Calculated properties

At the PBEsol on r2SCAN geometries level, vacancy-mediated Sn diffusion in Mo3Al in Pm-3n, cubic (on Mo's site, paired with a vacancy of Mo) (remark: not checked against measurements) shows a solute–vacancy binding energy (positive = attractive) of 1.63 eV.
At the LAK ΔSCF on r2SCAN geometries level, an O atom (of a hydroxyl; neighbours Zn at 1.99 Å (which has 4 O), Zn at 2.04 Å (4 O), Zn at 2.16 Å (5 O); H at 1.024 Å; 1.02 Å from the defect) at interstitial H (charge +1; as a hydroxyl; nearest metals Zn at 2.2 Å, Zn at 2.4 Å, Zn at 2.5 Å, Zn at 2.6 Å and Zn at 3.0 Å) in amorphous In-Zn oxide (In:Zn = 1:5) (remark: a learned potential made the glass; includes a lasting rearrangement of the glass; without the cell's charged background, about 0.2 eV higher per unit of positive charge) shows an O 1s core-level shift (CLS) from the mean O binding energy in the pristine film of 1.34 eV.
At the LDA level, rock salt ZnO with Na on 4.17% of the cation sites and B on 4.17% of the cation sites (stress-free, one quasi-random Zn44Na2B2O48 cell) (remark: the same calculation in r2SCAN+rVV10 missed its lab check) shows a total energy relative to the wurtzite structure of 210.9 meV per formula unit.
At the harmonic transition-state theory on r2SCAN+rVV10//rev-vdW-DF2 level, CH3CH(CH2)CH3 ligand loss, Al(CH3CH(CH2)CH3)2(C5H4Et)(ads) → Al(CH3CH(CH2)CH3)(C5H4Et)(ads) + CH3CH(CH2)CH3(ads), on the mixed Al/Co-terminated CoAl(110) surface (remark: the same calculation in rev-vdW-DF2 missed its lab check on barriers; the program warned about an electronic state; an adsorbate's ring lies on the surface, and has nearly left its metal; the slab's lower magnetic state isn't used) shows a log10(k1/s⁻¹), forward step, T = 200 °C of 9.6, a log10(k1/s⁻¹), forward step, T = 300 °C of 10.1, a log10(k1/s⁻¹), forward step, T = 400 °C of 10.5 and a log10 of the reverse rate coefficient in s⁻¹ per surface site at 300 °C, for unit coverages of the reacting species of 3.9.
According to r2SCAN+rVV10, the band of the antisymmetric Ru-O stretch of O bonded to four Ru (the higher in wavenumber of 2 such; one mode per cell) at the reacting site after the step RuCp2 → Ru(C5H5)* + C5H5* on (2×2)-O/Ru(0001), 0.25 ML in hcp hollow sites (1.0 nm² cell) (remark: such values missed their lab check in r2SCAN+rVV10; the product may have lower forms) has a harm. freq. of 517 1/cm and a harmonic wavenumber after deuteration (H → D) of 503 1/cm.
At the harmonic transition-state theory on RPBE//rev-vdW-DF2 level, AlHI* → AlI* + H* on the Al-terminated Ni2Al3(10-11) surface shows a log10(k1/s⁻¹), forward step, T = 200 °C of 9.5, a log10(k1/s⁻¹), forward step, T = 300 °C of 10.1, a log10(k1/s⁻¹), forward step, T = 400 °C of 10.6 and a log10 of the reverse rate coefficient in s⁻¹ per surface site at 300 °C, for unit coverages of the reacting species of 7.4.
According to DD-PBE0, hydrogen interstitial defect in a-In-Zn-O, In/Zn = 1/3 (Fermi level at the conduction band minimum, against ½H2) (remark: a learned potential made the glass; not checked against measurements) has a standard deviation of the defect formation energy across sites (q = +1) of 0.22 eV.
At the LDA level, polar o-HfO2 co-doped on the cation sublattice with Sr (3.12%) and W (3.12%) (stress-free, one quasi-random Hf30SrWO64 cell, single domain, axis 1 the long one and 3 along the polarization as counted from fluorite) (remark: not checked against measurements) shows a piezoelectric constant e33 of -1.53 C/m², a piezoelectric constant e31 of -1.55 C/m², a piezoelectric constant e32 of -1.38 C/m², a piezoelectric constant e15 of -0.17 C/m² and a piezoelectric constant e24 of 0.73 C/m².
According to optB88-vdW//rev-vdW-DF2, Rh(CH2CHCH2)3 on Rh(111) with 3.8 preadsorbed NH per nm² (1.57 nm² cell) (remark: the same calculation in rev-vdW-DF2 missed its lab check on clean surfaces; it may split as it lands) has a change in E_ads with respect to the pristine surface (positive = less strongly bound) of 0.72 eV.
According to r2SCAN with semicore states, an O atom (bonded to 1 In and 3 Zn at 1.96 to 2.12 Å) (the higher in coupling of 2 such) in In-Zn-O in the amorphous phase (In:Zn at. ratio 2:1) (defect-free, quenched sample 7) (remark: such values missed their lab check; a learned potential made the glass; the sign means little, as η is near 1) has a NQCC C_Q for ¹⁷O of 2.42 MHz.
At the spin-polarized r2SCAN+rVV10 on geometries relaxed without spin level, the Pt(111)/w-Al0.67Sc0.33N(0001)/Pt(111) capacitor in short circuit (8 cation planes thick, ordered alloy with zigzag chains of the rarer cation, fcc Pt strained to fit the film, abrupt single-domain model, with 1 N removed and 1 O added for each outermost cation at its top interface) (remark: not checked against measurements) shows a Eup − E_down per unit area of 0.19 J m⁻².
According to r2SCAN+rVV10, Hf(NMe2)4 adsorbed on TiN(111), with a full layer of F in the places of the next N (coverage 1.08 per nm², intact) (remark: not checked against measurements; an idealized termination) has a binding energy to the surface (negative if bound) of -0.73 eV.
At the r2SCAN+rVV10 with HSE06 band edges level, a B-for-Mo substitution in hexagonal MoTe2 (remark: this method missed its lab check on levels) shows a ZPL position for hole capture by a center of charge -1 of 0.61 eV, a reorganization energy for hole capture by the q = -1 defect of 0.08 eV and a spectral width of the emission at T = 300 K (h⁺ capture, initial q = -1) of 0.15 eV.
According to transition-state theory on HSE06//r2SCAN+rVV10 with r2SCAN+rVV10's prefactor, an isolated Pd adatom on a 1T-HfS2 monolayer (remark: the same calculation in r2SCAN+rVV10 missed its lab check on barriers) has a single-path hopping rate in the most favorable direction at 25 °C of 300 s⁻¹, a single-path hopping rate in the most favorable direction at 100 °C of 31000 s⁻¹, a single-path hopping rate in the most favorable direction at 250 °C of 5.9e+06 s⁻¹ and a single-path hopping rate in the most favorable direction at 400 °C of 1.1e+08 s⁻¹.
According to r2SCAN ΔSCF, an Al atom (bonded to 1 O at 1.93 Å and 7 Ti at 2.74 to 3.10 Å; 3.1 Å from the defect's centre; in the electrode's outer plane) at a Ti vacancy (in the electrode's outer plane) in a stack of Ti3AlC(001)/a-HfO2/Ti3AlC(001) stack (remark: atoms' shifts narrowly missed their lab check; one small model of the interface; the stack's own moments are left out; the frozen core made Al's shifts 12% off in test molecules) has an EB(Al 2p, with defect) − EB(Al 2p, same atom without defect) of -0.18 eV.
According to B2GP-PLYP-D3(BJ)//ωB97X-D3(BJ), the gas-phase dissociation Cr(CO)4(CNMe) → Cr(CO)4 + CNMe (CNMe: methyl isocyanide) (remark: not checked against measurements) has a D_0 of 2.11 eV.
According to PBEsol on r2SCAN geometries, the recoil ejection of H from the surface of bare p(2×2) buckled-dimer (100) surface of silicon modified by adding 13.5 hydrogen atoms per square nanometer (kick along the outward normal to the H atom, which has 1 H-Si bond to the surface and is outermost, 1.18 nm² cell at 0 K) (remark: the same calculation in r2SCAN missed its lab check on differences between elements' cohesive energies) has an energy required to fully detach neutral H without re-optimisation of any atomic positions of 3.85 eV.
At the HSE06 level, V_O with added N near the a-SiO2/a-InGaZnO4 interface (5.6 Å into the amorphous SiO2 from interface 1) (remark: one site in one model; a metastable level; this method missed its lab check) shows a defect level (+2/+1) above EV of a-InGaZnO4 of 1.59 eV and a defect level (+1/0) above EV of a-InGaZnO4 of 1.12 eV.
At the RPBE on r2SCAN geometries level, an excess Ga atom in non-crystalline Zr41Si11N48 (relaxed from the largest voids, mean over sites) (remark: the same calculation in r2SCAN missed its lab check; a learned potential made the glass; the glass settled further at some sites; some hops end in hardly any well; single hops understate the barrier to diffusion) shows a lowest single-hop migration barrier of 1.10 eV and an E_sol(TS) of the lowest-barrier hop, ref. bulk Ga of 1.85 eV.
At the LAK ΔSCF on r2SCAN geometries level, an In atom (neighbours O at 2.07, 2.10, 2.12, 2.14 and 2.19 Å; nearest metal In at 3.14 Å; 2.56 Å from the defect) at interstitial H (charge +1; as a hydroxyl; nearest metals Zn at 2.5 Å, In at 2.6 Å, In at 2.6 Å, In at 3.0 Å and Zn at 3.2 Å) in amorphous In-Zn oxide (In:Zn = 5:1) (remark: not checked against measurements; a learned potential made the glass; without the cell's charged background, about 0.2 eV higher per unit of positive charge) shows an In 3d core-level shift (CLS) from the mean In binding energy in the pristine film of 0.18 eV.
According to r2SCAN+rVV10 on rev-vdW-DF2 geometries, an ordered monolayer of the thiol C18H38S (R-SH → RS* + ½ H2, R = octadecyl) on bare RuAl(110) (3.99 molecules per nm², 1 per cell) (remark: this kind of calculation missed its lab check; r2SCAN+rVV10's magnetism here may be an artefact; such changes were mostly too negative) has a work function shift relative to the uncoated surface of -1.25 eV.
According to harmonic transition-state theory on optB88-vdW//rev-vdW-DF2, the reaction Cu(Me-amd)* → Cu* + Me-amd* on Al-terminated θ-CuAl2(001) (Me-amd: N,N'-dimethylacetamidinate) (remark: the same calculation in rev-vdW-DF2 missed its lab check on barriers; the saddle has no imaginary mode on a rigid slab) has a log10(k1/s⁻¹), forward step, T = 200 °C of 10.0, a log10(k1/s⁻¹), forward step, T = 300 °C of 10.4 and a log10(k1/s⁻¹), forward step, T = 400 °C of 10.7.
At the PBEsol level, the band of the Ga-Cl stretch of Cl bonded to Ga (one mode per cell) at the reacting site after the step HfCl4 → HfCl3* + Cl* on GaN(10-10) (bare) (1.0 nm² cell) (remark: the product may have lower forms; less sure, as it couples to atoms that were held) shows a harm. freq. of 370 1/cm.
At the rev-vdW-DF2 level, Sc_Mo in Mo3Si(110) (Si-terminated, site depth 1.5 Å) shows a height h of Sc above the top atoms of the bare surface of -1.39 Å, a displacement Δr of Sc from its nominal lattice site of 0.15 Å, a nearest Sc–Mo separation of 2.47 Å, a nearest Sc–Si separation of 2.68 Å, a net charge on scandium (Bader partitioning) of 1.16 e and a maximum displacement of the host atoms of 0.10 Å.
According to RPBE//rev-vdW-DF2, a SiCl4 adsorbate on Si-terminated NiSi2(111) bearing 15.6 Ni atoms nm⁻² (1.15 nm² cell) (remark: the same calculation in rev-vdW-DF2 missed its lab check on clean surfaces; it binds differently on the clean surface) has a change in E_ads with respect to the pristine surface (positive = less strongly bound) of 0.08 eV.
According to CCSD(T)//ωB97X-D3(BJ), the gas-phase dissociative ionization e⁻ + PMe2(OiPr) → PMe(OiPr) + CH3⁺ + 2 e⁻ (remark: not checked against measurements) has a thermodynamic threshold energy at 0 K of 12.82 eV.
According to HSE06 on r2SCAN+rVV10 geometries, layered hexagonal AlN alloyed with Be and Zr (12.5% and 12.5% of the cation sublattice, respectively), flat layers imposed (stress-free, one quasi-random Al36Be6Zr6N48 cell) (remark: this method missed its lab check) has a calculated bandgap (counting any defect levels) of 2.21 eV.
At the RPBE on r2SCAN geometries level, Os dissolved in TiSi in Pnma, orthorhombic (rich limits set by the pure elements or spontaneous vacancies, ignoring other compounds) (remark: not checked against measurements) shows an equilibrium Ea for interstitial diffusion from the ground-state site, Ti-rich of 5.20 eV and an equilibrium Ea for interstitial diffusion from the ground-state site, Si-rich of 4.80 eV.
According to harmonic transition-state theory on rev-vdW-DF2, bond scission RhCl(CO)2* → RhCl(CO)* + CO* on Si-terminated MnP-structure RhSi(011) (b < a < c) bearing 12.6 Si per nm² (1.58 nm² cell) (remark: this method missed its lab check on clean surfaces' barriers; the surface itself rearranges; an adsorbed state may be short-lived; it may split as it lands; the search may have missed a lower arrangement of the layer; only an estimate, as no saddle converged; may be too fast, as any rise to the separated fragments isn't counted) has a log10(k1/s⁻¹), forward step, T = 200 °C of 2.2, a log10(k1/s⁻¹), forward step, T = 300 °C of 4.2 and a log10(k1/s⁻¹), forward step, T = 400 °C of 5.6.
At the r2SCAN + one-dimensional multiphonon theory with HSE06 coupling level, a defect pair of a Ga-for-Zn substitution and a vacant Zn site in ZnO (net spin 1 μB at charge 0 and 0 μB at charge -1) (remark: such values missed their lab check badly, and real capture can be far faster) shows a direct MPE electron capture cross section at 300 K (initial charge 0) of 2.5e-20 cm².
According to HSE06, a defect pair of a N-for-O substitution and a vacant O site in zircon (ZrSiO4) (charge 0, spin 1/2, about Cs symmetry) (remark: this charge is never the stable one) has a total net spin on nitrogen atoms of 0.11 electrons, a total net spin on oxygen atoms of 0.24 electrons, a total net spin on silicon atoms of 0.46 electrons and a total net spin on zirconium atoms of 0.20 electrons.
According to r2SCAN+rVV10, the band of the twist of CH2 bonded to C and Ru (mixed with the rock of CH2 bonded to C and Ru; the higher in wavenumber of 2 such; one mode per cell) at the reacting site after the step Ru(dmbd)(CO)3 → Ru(dmbd)(CO)2* + CO* (dmbd = 2,3-dimethylbutadiene) on pristine Al(111) (1.1 nm² cell) (remark: the product may have lower forms) has a relative contribution of the named vibration to the band of 62 %.